Simulation summary

Crystal, System, Theory, Remark, log10 of the desorption rate constant of the gaseous product in s⁻¹ at 250 °C
β-Si3N4(0001) terminated with 6.0 Cl/nm² and 6.0 NH/nm², "reaction Cl* + Hf(NEtMe)4 → NEtMe* + HfCl(NEtMe)3 (Hf(NEtMe)4 = tetrakis(ethylmethylamido)hafnium), 1.50 nm² supercell, gas pressure 10 Pa", transition-state theory on optB88-vdW//r2SCAN+rVV10, not checked against measurements, 11.4
amorphous SiO2 with 4.1 OH/nm², "reaction O-H* + Ru(EtCp)2 → O-Ru(EtCp)* + EtCpH (Ru(EtCp)2 = bis(ethylcyclopentadienyl)ruthenium) at a full inhibitor layer of (dimethylamino)trimethylsilane (bound by SiMe3(NMe2) + H* → SiC3H9* + C2H7N; 2.8 per nm²), less one molecule per cell,, 1.45 nm² supercell, gas pressure 10 Pa", transition-state theory on optB88-vdW//r2SCAN+rVV10, not checked against measurements; one patch of a glass that a learned potential made; the slab has a lower form; with estimated vibrations, 7.8